We ran hybrid DFT (HSE06) on the (010) surface of Sr3In4Ga2 (space group C2/m) (9.7 Å film) (remark: doubtful: it includes the strain energy of another functional's geometry) and found that its surface energy is 0.72 J/m².

When V7W2Mo2 (space group C2/m) is calculated with DFT (r2SCAN), the density of states within about 0.4 eV of the Fermi level is 1.079 states/eV per atom.

When a (110) film of Zr5NO2 (about 10 Å thick (on the ordered crystal's own axes), with Se for the outermost O) is calculated with hybrid DFT (HSE06), the density of states within about 0.2 eV of the Fermi level is 0.473 states/eV per atom.

We ran DFT (PBEsol) on the Mg4Ag3 (1 0 0) surface (space group No. 139) (t_film = 5.0 Å) (remark: doubtful) and found that its density of states within about 0.2 eV of the Fermi level is 0.399 states/eV per atom.

We ran hybrid DFT (HSE06) on a neutral Mg antisite on the Pd site in Mg3Pd (space group No. 185) (Pd-rich environment, 24 atoms per supercell) (remark: doubtful: it includes the strain energy of another functional's geometry) and found that its formation energy is 3.26 eV.

We ran r2SCAN+D3(BJ) on the BaMgBiH (1 0 0) surface (space group No. 129) (t_film = 4.7 Å) and found that its ionization potential is 3.18 eV.

When S on the Cl site (2-fold site) in iodine(I) chloride (space group No. 8) (1 in every 16 substituted) is calculated with rVV10 (remark: doubtful: it relaxed to a cell whose proportions differ from the given one's by over 8%), the net spin moment of the cell is 1 μB and the largest spin moment on one atom is 0.368 μB.

We ran AM05 on Cu3SbTe4 (space group No. 42) and found that its density of states within about 0.4 eV of the Fermi level is 0.387 states/eV per atom.

We ran r2SCAN+rVV10 on Hg on the In site (next to 4 As) in In2Al5P2As5 (space group No. 8) (1 in every 6 substituted) (remark: doubtful) and found that its substitution energy is 1.50 eV.

When N on the O site (site 3 of 3) in β-lithium orthophosphate (1 in every 16 substituted) is calculated with GW (G0W0@r2SCAN), the calculated gap between filled and empty levels is 4.158 eV.

When Mg on the Ti site in TiCoSi (space group No. 189) (x_Mg = 16.7%) is calculated with hybrid DFT (HSE06), the density of states within about 0.4 eV of the Fermi level is 0.297 states/eV per atom.

We ran SG4 on ordered Sn0.25Si0.25Ge0.5 (space group No. 8) and found that its calculated gap between filled and empty levels is 0.027 eV.

When K on the Ca site in CaCu2O3 (space group No. 59) (1 in every 8 substituted) is calculated with hybrid DFT (HSE06) (remark: doubtful: it includes the strain energy of another functional's geometry), the substitution energy is 3.80 eV.

We ran LDA+SOC on In substituting for Ta in TaS2 (space group R-3m) (25% In) and found that its density of states within about 0.4 eV of the Fermi level is 0.387 states/eV per atom.

We ran hybrid DFT (HSE06) on Ni on the Ge site in A15 Cr3Ge (1 in every 8 substituted) and found that its density of states within about 0.4 eV of the Fermi level is 0.547 states/eV per atom.

When S on the As site in In3AlN3As (space group No. 156) (1 in every 4 substituted) is calculated with AM05 (remark: doubtful: it includes the strain energy of another functional's geometry), the substitution energy is -1.56 eV.